Q: What does r²SCAN give for Sc on Ga's site in wurtzite GaN (P63mc) (neutral)?
A: The Sc displacement from the ideal lattice site is 0.04 angstrom.